Task: estimate the r2SCAN+rVV10 result for Eu-doped polar orthorhombic Hf0.5Zr0.5O2 (Pca2₁) with Eu on 18.8% of cation sites and charge-compensating vacancies on 4.69% of O sites (fully relaxed, single Hf13Zr13Eu6O61 SQS) (remark: the polar phase is strongly distorted; a more distorted form of the stress-free polar phase is lower).
Answer: crystallographic density 8.020 g/cm^3 and effective polar phonon wavenumber 266 1/cm

Task: estimate the r2SCAN+rVV10 result for monoclinic (P21/c) Hf0.25Zr0.75O2 with Ce on 6.25% of the cation sites (stress-free, one quasi-random Zr23Hf7Ce2O64 cell).
Answer: crystallographic density 6.829 g/cm^3 and effective polar phonon wavenumber 340 1/cm

Q: What does r2SCAN+rVV10 give for wurtzite AlN containing 33.3 at.% lanthanum relative to total cations (fully relaxed, single Al32La16N48 SQS)?
A: The crystallographic density is 4.874 g/cm^3, the effective polar optical phonon frequency in the plane normal to c is 404 1/cm and the effective polar optical phonon frequency parallel to the c axis is 383 1/cm.

Task: estimate the r2SCAN+rVV10 result for wurtzite GaN with Mg on 6.25% of the cation sites and Mo on 2.08% of the cation sites (stress-free, one quasi-random Ga44Mg3MoN48 cell).
Answer: crystallographic density 5.904 g/cm^3, effective polar optical phonon frequency in the plane normal to c 537 1/cm and effective polar optical phonon frequency parallel to the c axis 505 1/cm

Task: estimate the DFT (PBEsol) result for vacancies created by randomly removing Al atoms in Al5Mo (R-3c) (defect-to-lattice-site ratio 6.2:100, corresponding to 8% of the aluminum positions) (remark: many defects may have changed form on relaxing).
Answer: volumetric mass density 4.11 g/cm^3 and ΔV/V0 vs. the defect-free crystal with equal site count (uncertainty ≥ 0.5 percentage points) -1.8 %

Q: What does r2SCAN+rVV10 give for wurtzite GaN with Y on 8.33% of the cation sites (stress-free, one quasi-random Ga44Y4N48 cell)?
A: The crystallographic density is 6.014 g/cm^3, the effective polar optical phonon frequency in the plane normal to c is 536 1/cm and the effective polar optical phonon frequency parallel to the c axis is 495 1/cm.

Task: estimate the r2SCAN+rVV10 result for tetragonal Hf0.5Zr0.5O2 (P42/nmc) whose O sites are 1.56% vacant, uncompensated (εxx = εyy = 0% referred to the polar phase's (111) plane, this phase's own lowest-energy orientation, one SQS realization, Hf16Zr16O63).
Answer: crystallographic density 8.315 g/cm^3 and effective polar phonon wavenumber 178 1/cm

Task: estimate the rev-vdW-DF2 result for solid Ni(C8H16N3S2)2 (C8H16N3S2 has SMILES CCN(CC)C([S-])=NC(=S)N(C)C) (molecular crystal, space group P21/c, Z = 2 in the primitive cell).
Answer: dens. 1.509 g/cm^3 and unique-axis lattice constant 17.159 Å

Task: estimate the r2SCAN+rVV10 result for wurtzite-structure AlN containing 2.08 at.% lithium and 4.17 at.% hafnium relative to total cations (fully relaxed, single Al45Hf2LiN48 SQS).
Answer: crystallographic density 3.686 g/cm^3, effective polar optical phonon frequency in the plane normal to c 662 1/cm and effective polar optical phonon frequency parallel to the c axis 592 1/cm

Task: estimate the r2SCAN+rVV10 result for Pca2_1 Hf0.5Zr0.5O2:(Gd,Ce) with 12.5% Gd and 6.25% Ce on the cation sublattice and 3.12% charge-compensating V_O on the O sublattice (fully relaxed, single Hf13Zr13Gd4Ce2O62 SQS) (remark: the polar phase is strongly distorted; a more distorted form of the stress-free polar phase is lower).
Answer: crystallographic density 8.083 g/cm^3 and effective polar phonon wavenumber 220 1/cm

Task: estimate the DFT (PBEsol) result for a random distribution of interstitial hydrogen in AlNi (Pm-3m) (c = 6.1/100 per lattice site).
Answer: volumetric mass density 5.98 g/cm^3 and ΔV/V0 vs. the defect-free crystal with equal site count (uncertainty ≥ 0.5 percentage points) 2.1 %

Task: estimate the rev-vdW-DF2 result for solid Zn(C7H9N)2(C5H9OS)2 (C7H9N has SMILES Cc1cncc(C)c1, C5H9OS has SMILES CC(C)(C)C(=O)[S-]) (type: molecular crystal, space group: P-1, Z (primitive): 2, model: ordered (actual crystal disordered)).
Answer: dens. 1.317 g/cm^3

Task: estimate the r2SCAN+rVV10 result for wurtzite Al0.67Sc0.33N containing 8.33 at.% yttrium relative to total cations ((0001) film, +3% epitaxial strain, one Al28Sc16Y4N48 SQS supercell).
Answer: crystallographic density 3.556 g/cm^3, effective polar optical phonon frequency in the plane normal to c 556 1/cm and effective polar optical phonon frequency parallel to the c axis 401 1/cm

Q: What does r2SCAN+rVV10 give for Pca2_1 HfO2:(Gd,Sc) with 3.12% Gd and 3.12% Sc on the cation sublattice and 1.56% charge-compensating V_O on the O sublattice (fully relaxed, single Hf30GdScO63 SQS)?
A: The crystallographic density is 10.204 g/cm^3 and the effective polar phonon wavenumber is 308 1/cm.

Q: What does rev-vdW-DF2 give for solid Cu(C7H11N2)(C6H12) (C7H11N2 has SMILES CC([NH-])=CC1=NCCC1, C6H12 has SMILES C=CC(C)(C)C) (crystalline molecular solid of P212121 symmetry, 4 formula units per primitive unit cell)?
A: The dens. is 1.353 g/cm^3, the shortest cell axis length is 5.513 Å, the length of the second-longest crystallographic axis is 12.524 Å and the longest unit-cell edge is 19.257 Å.

Task: estimate the r2SCAN+rVV10 result for monoclinic ZrO2 (P21/c) missing 3.12% of its O atoms, with the resulting vacancies uncompensated (epitaxially matched to polar-phase (001) at 0% in-plane biaxial strain, oriented to minimize its own energy, Zr32O62 cell).
Answer: crystallographic density 5.847 g/cm^3 and effective polar phonon wavenumber 354 1/cm

Q: What does r2SCAN+rVV10 give for carbon-doped Hf0.5Zr0.5O2, monoclinic P21/c polymorph, 6.25% cation-site doping (fully relaxed, single Hf15Zr15C2O64 SQS)?
A: The crystallographic density is 7.604 g/cm^3 and the effective polar phonon wavenumber is 359 1/cm.

Q: What does DFT (PBEsol) give for vacancies created by randomly removing Si atoms in SiZr (Cmcm) (defect-to-lattice-site ratio 6.2:100, corresponding to 12% of the silicon positions)?
A: The volumetric mass density is 5.65 g/cm^3 and the ΔV/V0 vs. the defect-free crystal with equal site count (uncertainty ≥ 0.5 percentage points) is -1.4 %.

Q: What does RPBE on rescaled r2SCAN cells give for WSi2 in the amorphous state (spin polarization not included) (remark: not checked against measurements; a learned potential made the glass)?
A: The mass-to-volume ratio is 8.75 g/cm^3.

Task: estimate the r2SCAN+rVV10 result for wurtzite-structure AlN containing 8.33 at.% magnesium and 8.33 at.% zirconium relative to total cations ((0001) film, +2% epitaxial strain, one Al40Mg4Zr4N48 SQS supercell).
Answer: crystallographic density 3.428 g/cm^3, effective polar optical phonon frequency in the plane normal to c 609 1/cm and effective polar optical phonon frequency parallel to the c axis 515 1/cm

Task: estimate the RPBE on rescaled r2SCAN cells result for W4N in the amorphous state (spin polarization not included) (remark: not checked against measurements; a learned potential made the glass).
Answer: mass-to-volume ratio 16.95 g/cm^3

Q: What does rev-vdW-DF2 give for solid Ta(C5H15N2Si)2(C7H7)(NtBu) (C5H15N2Si has SMILES CN(C)[N-][Si](C)(C)C, C7H7 has SMILES [CH2-]c1ccccc1) (molecular crystal, space group P21/c, Z = 4 in the primitive cell)?
A: The dens. is 1.431 g/cm^3 and the unique-axis lattice constant is 10.303 Å.

Task: estimate the r2SCAN+rVV10 result for titanium-doped ZrO2, monoclinic P21/c polymorph, 25% cation-site doping (fully relaxed, single Zr24Ti8O64 SQS).
Answer: crystallographic density 5.531 g/cm^3 and effective polar phonon wavenumber 326 1/cm

Q: What does r2SCAN+rVV10 give for ZrO2 in the tetragonal P42/nmc phase with 6.25% silicon substitution on the cation sublattice (εxx = εyy = -2% referred to the polar phase's (111) plane, this phase's own lowest-energy orientation, one SQS realization, Zr30Si2O64)?
A: The crystallographic density is 5.933 g/cm^3 and the effective polar phonon wavenumber is 163 1/cm.